Calculated properties

compound  space group  case  theory  remark  result
adsorbate-free Cu (111) facet  -  F atom (bonded to 3 Cu of the surface; one of 2 alike) of reacted NF3 (split into FN (on Cu) and 2 × F (on Cu)), at a coverage of 1.14/nm²  r2SCAN+rVV10  other products may be lower  shortest F–Cu_surf bond distance 2.03 Å; maximum bond length r_max(F–Cu_surf) 2.10 Å; height above the topmost non-hydrogen atom of the adsorbate-free surface 1.4 Å
a free-standing (101) film of 5 cation layers cut from tetragonal (P42/nmc) ZrO2  -  indexed on a 3.6 × 3.6 × 5.2 Å cell, with 1 HCl taken up on each face per 45 Å² cell  r2SCAN+rVV10  not checked against measurements; sensitive to the arrangement of H; the k-mesh can miss a band edge  electron affinity from the bulk CBM, averaged over both surfaces 3.55 eV
RuCp2 adsorbed on hydroxylated monoclinic HfO2(-111), with 2.3 terminal OH, 2.3 bridging OH and 2.3 H2O per nm²  -  undissociated, 0.76 molecules/nm²  RPA+rSE@PBEsol//r2SCAN+rVV10  not checked against measurements  binding energy to the surface (negative if bound) -0.73 eV
gas-phase dissociation GaMe2(SiCl3) → GaMe(SiCl3) + CH3  -  -  PBE0-D3(BJ)//ωB97X-D3(BJ)  not checked against measurements  BDE at 0 K 3.07 eV
diamond cubic elemental silicon  -  substitutional Sn adjacent to substitutional N, charge +1, atom: Si with 1 N at 1.96 Å and 3 Si at 2.39 to 2.42 Å, 2.0 Å from the defect  r2SCAN ΔSCF  such values missed their lab check; one k-point can split like atoms by about 0.3 eV; the frozen core may make Si's shifts 10 to 20% too large  Si 2p core-electron binding energy shift (ΔCEBE) relative to the pristine lattice 1.40 eV; initial-state contribution to the Si 2p core-level shift relative to the perfect crystal 1.39 eV; final-state contribution to the Si 2p core-level shift relative to the perfect crystal 0.01 eV
Nb1 Ni1 P1  Pnma  r²SCAN meta-GGA geometry, axes labelled c, a, b from longest to shortest  LAK + Boltzmann transport with a constant mean free path  not checked against measurements  three-axis average of the transverse orbital MR at a field-mean free path product of 100 T nm 6.9 %; three-axis average of the transverse orbital MR at a field-mean free path product of 1000 T nm 180 %; orbital LMR at B × MFP = 100 T nm (mean of three axes) 3.8 %; orbital LMR at B × MFP = 1000 T nm (mean of three axes) 41 %
gaseous Si(OMe)2(OiPr)  -  name: isopropoxodimethoxosilicon  binary-encounter-Bethe (BEB) theory on Hartree-Fock orbitals with an ωB97M-V threshold  not checked against measurements  total electron ionization cross section at 8 eV 0.0802 Å²; total electron ionization cross section at 10 eV 0.355 Å²; total electron ionization cross section at 12 eV 0.596 Å²; total electron ionization cross section at 15 eV 1.86 Å²; total electron ionization cross section at 20 eV 5.70 Å²; total electron ionization cross section at 30 eV 12.3 Å²
N2* on Ru(0001)  -  -  rev-vdW-DF2  -  change in zero-point energy upon adsorption 0.06 eV; net adsorbate charge (Bader partitioning of the electron density) -0.23 e; work-function difference between the surface with and without the adsorbate, one adsorbate per 1.02 nm² 0.03 eV; highest adsorbate normal-mode frequency (harmonic approximation) 2135 1/cm